Computed values

amorphous In-Ga-Zn oxide (In:Ga:Zn = 4:2:3), O atom (bonded to 2 In and 2 Zn; 2.70 Å from the defect) at interstitial H (charge -1; as H on metal; nearest metals Zn at 1.8 Å, In at 1.9 Å, Zn at 3.0 Å, Zn at 3.1 Å and In at 3.2 Å) | HSE06 on r2SCAN geometries (remark: such values missed their lab check; a learned potential made the glass; usually not the lowest form at this charge) | C_Q (e²qQ/h) of ¹⁷O: -1.45 MHz
stepped H-covered Si(001)-(2×1) with SB steps of the rebonded type, reaction BCl3(g) + H* → BCl2* + HCl(g) (exchange with a surface group; the two bonds swap partners) at a surface Si atom that is rebonded to a step, 4.73 nm² supercell | ωB97M-V//r2SCAN+rVV10 with a CCSD(T) cluster correction (remark: not checked against measurements) | barrier height referenced to the adsorbed state: 1.69 eV | energy of the transition state above the separated reactants: 1.33 eV | backward barrier from the adsorbed products: 0.98 eV | E_a,overall incl. desorption (largest energy increase from any state to a later one): 1.69 eV
atomic C adsorbed on Ir(111) precovered with 3.9 CH per nm², 1.03 nm² cell | optB88-vdW//rev-vdW-DF2 (remark: the same calculation in rev-vdW-DF2 missed its lab check on clean surfaces) | formation energy relative to CH₄(g) and H₂(g): 1.80 eV | ΔΔE_ads vs. clean surface (positive = weaker binding): 0.34 eV
single Cu adatom on a 1-ML pseudomorphic Pd overlayer on Mo(110) | transition-state theory on r2SCAN+rVV10 (remark: not checked against measurements; the added element's arrangement is assumed) | single-path hopping rate in the most favorable direction at 25 °C: 9.5e+06 s⁻¹ | single-path hopping rate in the most favorable direction at 100 °C: 1.1e+08 s⁻¹ | single-path hopping rate in the most favorable direction at 250 °C: 2e+09 s⁻¹ | single-path hopping rate in the most favorable direction at 400 °C: 9.5e+09 s⁻¹
amorphous In-Ga-Zn-O (In:Ga:Zn = 5:1:6), O atom (bonded to 3 In; 2.50 Å from the defect) at an O vacancy (charge 0; the missing O was bonded to 2 In, 1 Ga and 1 Zn; nearest metals Ga at 1.6 Å, In at 1.8 Å, Zn at 2.3 Å, In at 2.7 Å and In at 3.5 Å) | HSE06 on r2SCAN geometries (remark: such values missed their lab check; a learned potential made the glass) | C_Q (e²qQ/h) of ¹⁷O: 4.76 MHz
surface step SiHCl₃(ads) → SiHCl₂(ads) + Cl(ads) on CsCl-structured RuSi(110) with mixed Ru/Si termination | harmonic transition-state theory on optB88-vdW//rev-vdW-DF2 (remark: the same calculation in rev-vdW-DF2 missed its lab check on barriers; it probably has a faster way to split; DFT didn't follow the whole path) | log10(k_f/s⁻¹) at 200 °C: 5.3 | log10(k_f/s⁻¹) at 300 °C: 6.5 | log10(k_f/s⁻¹) at 400 °C: 7.4 | log10 of the backward rate constant in site⁻¹ s⁻¹ at 300 °C and unit coverages: -1.5 | log10 of the fraction of gas-phase collisions with the surface that lead to reaction at 300 °C: -6.1
AlN(0001), with NH2 on three in four of the top Al atoms and NH3 on the rest, surface N atom (bonded to 2 H and N; accepting 2 H bonds from N; 1.1 Å above the adsorbate-free surface's top heavy atom) beside reacted XeF2 (split into Xe (with no bond to the surface), F (with no bond to the surface) and F (on Al)), coverage 1.00 per nm² | HSE06 ΔSCF on r2SCAN+rVV10 geometries (remark: its lab check passed, but had no case like this; the slab has an unscreened polarization field; the slab's own field lowers the top's lines by roughly 0.55 eV against the substrate's; other products may be lower) | binding energy E_b of the nitrogen 1s level with respect to the vacuum level of the surface without adsorbates (calibrated to one measured line): 403.51 eV | XPS chemical shift of N 1s from the substrate component: 2.75 eV
Ge₄Se₃S (#2), Clᵢ, alloy with ordered site occupancies | HSE06 (remark: a lower state may be missing; this method missed its lab check) | (-/+) thermodynamic transition level above the valence band edge: 0.64 eV | (-/+) thermodynamic transition level below the conduction band edge: 0.82 eV